Calculated properties

Within r²SCAN+rVV10, the neutral point defect Va_Sn in Ni8Sn2Sb (Immm) (relative to the pure elements, supercell of 33 atoms) is found to have an E_form of 3.45 eV.

Within DFT-r2SCAN, the neutral point defect Va_Se in RbPt2Se3 (R-3m) (relative to the pure elements, supercell of 24 atoms) is found to have an E_form of 2.91 eV.

The neutral point defect Va_Ag in La2AgSi (P21/m) (relative to the pure elements, supercell of 32 atoms) was studied in TM (remark: doubtful: it includes the strain energy of another functional's geometry), where its E_form equals 0.89 eV.

Within rev-vdW-DF2, the neutral point defect Va_Ru (next to 3 Pd, 2 Pt, 3 Ru and 5 Si) in Ru3PtPd2Si3 (Pm) (relative to the pure elements, supercell of 36 atoms) (remark: doubtful: it includes the strain energy of another functional's geometry) is found to have an E_form of 0.54 eV.

A neutral W-on-Rh antisite in WIr2Rh (Amm2) (32-atom cell, from the pure elements) was studied in PET-OMAD-S (machine-learned potential), where its E_form equals 0.46 eV.

Within DFT-r2SCAN, the neutral point defect Va_Se (site 1 of 3) in Cd2Hg2Se3Te (P1) (relative to the pure elements, supercell of 32 atoms) is found to have an E_form of 1.97 eV.

The neutral point defect Ti_Ga (next to 1 Hf and 8 Ti) in HfTi3Ga2 (Pmc21) (relative to the pure elements, supercell of 24 atoms) was studied in DFT-r2SCAN, where its E_form equals 1.99 eV.

Within DFT-HSE06, the neutral point defect Va_Ga (site 6 of 6) in Ga6AlP3As4 (Imm2) (relative to the pure elements, supercell of 28 atoms) (remark: doubtful: it includes the strain energy of another functional's geometry) is found to have an E_form of 4.73 eV.

The neutral point defect Va_Rh (5-fold site) in MgLa2Rh3Ge4 (P-4m2) (relative to the pure elements, supercell of 30 atoms) was studied in PET-MAD-S 1.6 (machine-learned potential), where its E_form equals 1.47 eV.

Within DFT-PBEsol, a neutral Sr vacancy (site 1 of 4) in Sr4Ti4O11 (Pmm2) (38-atom cell, from the pure elements) is found to have an E_form of 3.28 eV.

The neutral point defect Sn_S (4-fold site) in CaSn2S4 (Ama2) (relative to the pure elements, supercell of 28 atoms) was studied in DFT-HSE06, where its E_form equals 2.37 eV.

Within SCAN+rVV10, the neutral point defect Te_Zr in Zr2N2Te (P-3m1) (relative to the pure elements, supercell of 30 atoms) (remark: doubtful: it includes the strain energy of another functional's geometry) is found to have an E_form of 6.69 eV.